We ran r2SCAN+rVV10 on hexagonal Sb2Te (space group P-3m1) and found that its spectral reflectance R(λ) at 450 nm is 77 %, its spectral reflectance R(λ) at 550 nm is 72 %, its spectral reflectance R(λ) at 633 nm is 72 % and its spectral reflectance R(λ) at 650 nm is 71 %.
When Ba<sub>5</sub>Sn<sub>4</sub> (space group C2/m, No. 12) is calculated with r2SCAN, the spectral reflectance R(λ) at 450 nm is 44 %, the spectral reflectance R(λ) at 550 nm is 43 %, the spectral reflectance R(λ) at 633 nm is 43 % and the spectral reflectance R(λ) at 650 nm is 43 %.
When Pd<sub>5</sub>In<sub>2</sub>Al (space group Pbam, No. 55) is calculated with r2SCAN, the spectral reflectance R(λ) at 450 nm is 50 %, the spectral reflectance R(λ) at 550 nm is 56 %, the spectral reflectance R(λ) at 633 nm is 64 % and the spectral reflectance R(λ) at 650 nm is 65 %.
When V<sub>3</sub>Fe (space group Pm-3n, No. 223) is calculated with r2SCAN, the spectral reflectance R(λ) at 450 nm is 62 %, the spectral reflectance R(λ) at 550 nm is 66 %, the spectral reflectance R(λ) at 633 nm is 68 % and the spectral reflectance R(λ) at 650 nm is 68 %.